Computed values

Formula & Space group & Method & Result \\
\hline
MgAuAs & P63mc & PET-OMAD-S (machine-learned potential) & volume 19.2 Å³ per atom \\
CaAg$_{2}$SiSTe$_{3}$ & Cm, #8 & PET-OMat-S (machine-learned potential) & energy of formation -0.52 eV per atom \\